Ca-Pd-In compound CaPd$_{4}$In$_{2}$ [P4$_{2}$/mnm, No. 136]; TASK; density of states within about 0.4 eV of the Fermi level 0.414 states/eV per atom
CaNNiP, (100) thin film, about 7 Å thick, orientation given in the ordered crystal's axes, with lead in place of the outermost calcium; PBEsol; density of states within about 0.2 eV of the Fermi level 0.428 states/eV per atom
LaMnO$_{6}$Sb [P312, No. 149], neutral interstitial Cu, 27-atom host supercell; PBEsol+U; net spin moment of the cell 10 μB; largest spin moment on one atom 2.877 μB
Ba-La compound BaLa$_{3}$ [P4/mmm, No. 123]; PBEsol; lowest optical phonon at the zone centre (negative if imaginary) 40.30 cm⁻¹
WMo5N6 [R32], Sb substituting for Mo (site 1 of 3), 1 in 20; r2SCAN; density of states within about 0.4 eV of the Fermi level 0.504 states/eV per atom
Al$_{4}$Ga$_{4}$S$_{4}$Se$_{3}$Te [P3m1, No. 156]; PET-OMat-S+D3(BJ) (machine-learned potential); bulk modulus 30 GPa
As$_{2}$CaO$_{8}$V(100) surface [C2/m, No. 12], slab thickness = 4.0 Å; PBEsol; electron affinity 5.95 eV
Bi2TeSeS [C2/m]; LDA; mean electron effective mass 0.10 m_e
Pt2Ge [P31m]; optB88-vdW; density of states within about 0.4 eV of the Fermi level 0.248 states/eV per atom
La$_{6}$PSb$_{5}$ [C2/m, No. 12], Y substituting for La (site 2 of 2), 1 out of 18; r2SCAN; density of states within about 0.4 eV of the Fermi level 0.138 states/eV per atom
HfZrGe2As2 [P4mm], neutral Hf-on-Zr antisite, 24-atom cell; HSE06; density of states within about 0.4 eV of the Fermi level 0.264 states/eV per atom
Ni-Pt compound NiPt [P2/m, No. 10], neutral Pt on the Ni site (next to 6 Ni and 6 Pt), 36-atom simulation cell, Ni-rich chemical potentials; PET-OMat-S (machine-learned potential); formation energy 0.16 eV
Ge$_{3}$La$_{2}$Rh$_{4}$Si [P$\bar{4}$m2, No. 115], neutral Ge monovacancy (5-fold site), 30-atom host supercell; r2SCAN; density of states within about 0.4 eV of the Fermi level 0.519 states/eV per atom
Hf-Zr-Al compound Hf$_{2}$Zr$_{2}$Al$_{3}$ [Cmmm, No. 65], neutral Hf monovacancy, 28-atom supercell, referenced to the pure elements; optB86b-vdW (remark: doubtful: it includes the strain energy of another functional's geometry); formation energy 2.39 eV
LaYO$_{3}$ (lanthanum yttriate) [C2/m, No. 12]; PBEsol; calculated band gap 3.90 eV
V-Pd compound VPd$_{2}$, (100) thin film, ≈12 Å thick, Pd → Ni substitution at the outermost Pd sites; HSE06; density of states within about 0.2 eV of the Fermi level 0.569 states/eV per atom
magnesium ruthenium arsenide (MgRuAs) [P$\bar{6}$2m, No. 189], (10$\bar{1}$0) slab, slab thickness = 17.3 Å; r2SCAN; density of states within about 0.2 eV of the Fermi level 0.520 states/eV per atom
Mg$_{4}$S$_{3}$Te [P$\bar{4}$m2, No. 115]; PBEsol; volume 24.9 Å³/atom
Cs2CeCl6 [P-3m1], (0001) surface, 18.0 Å film; PBEsol+U; ionization energy 6.93 eV
N$_{2}$OTi$_{6}$ [P$\bar{3}$1m, No. 162]; r2SCAN; density of states within about 0.4 eV of the Fermi level 0.664 states/eV per atom
Ba-Mg-Au compound BaMg$_{2}$Au$_{2}$ [I4/mmm, No. 139], Li substituting for Au, 1 out of 10; HSE06; substitution energy 1.42 eV
CdS$_{2}$TeZn$_{2}$ [P3m1, No. 156]; Stillinger-Weber (force field); shear modulus (Hill average) 37.97 GPa; Young's modulus (Hill average) 98.83 GPa; elastic constant C11 152.9 GPa; elastic constant C12 65.45 GPa; elastic constant C13 48.37 GPa; elastic constant C33 124.2 GPa
Fe-Pd-Ni compound Fe$_{2}$PdNi$_{6}$ [C2/m, No. 12], (001) slab, slab thickness = 21.4 Å; LDA (remark: doubtful: it includes the strain energy of another functional's geometry); surface energy 3.44 J/m2
La-Zn compound LaZn$_{4}$ [Cmcm, No. 63], neutral La monovacancy, 30-atom host supercell; optB88-vdW; density of states within about 0.4 eV of the Fermi level 0.617 states/eV per atom